Simulation summary

CuPdBa2Sb2 [P-6m2, #187]; HSE06; mean density of states in a window of roughly ±0.2 eV centred on E_F: 0.217 states/eV per atom; Hill-averaged shear modulus G_H: 25.43 GPa; Hill Young's modulus E_H: 65.22 GPa; elastic stiffness c11: 95.58 GPa; elastic stiffness c12: 51.45 GPa; elastic stiffness c13: 23.63 GPa
MgMnNi4Au2N2 [I4/mmm], -1% biaxial strain in the (100) plane; MACE-MPA-0 (machine-learned potential) (remark: not the ground state); volume: 11.9 Å3/atom
Ba2BN2Br [R-3m, #166]; PBEsol; static dielectric constant κ: 8.9
Hf4SSe5Te2 [Pm]; rVV10; theoretical E_gap: 0.00 eV
Cd2MgTe3 [Cmc21, #36]; HSE06; lowest ω_opt(Γ) (< 0 if imaginary): 32.63 cm^-1
GeSn2S5Se [P3m1]; MACE-MPA-0+D3(BJ) (machine-learned potential); volume: 22.0 Å3/atom
BiPdBaO6 [P312, #149], in the unit cell of BaPdSbO6; HSE06; lowest ω_opt(Γ) (< 0 if imaginary): -686.8 cm^-1
Ca2AsF [Pmmn]; PET-MAD-S 1.6 (machine-learned potential); Hill-averaged shear modulus G_H: 30.87 GPa; Hill Young's modulus E_H: 77.62 GPa; polycrystalline Poisson's ratio ν (Hill average): 0.257; polycrystalline longitudinal sound velocity: 5.407 km s⁻¹; polycrystalline transverse sound velocity: 3.092 km s⁻¹; Debye characteristic temperature from elastic data: 363.0 K